Calculated properties

When layered hexagonal (held flat) AlN with Sr on 4.17% of the cation sites and Si on 4.17% of the cation sites (stress-free, one quasi-random Al44Sr2Si2N48 cell) is calculated with HSE06 on r2SCAN+rVV10 geometries (remark: not checked against measurements), the energy above the wurtzite phase is 281.0 meV per formula unit.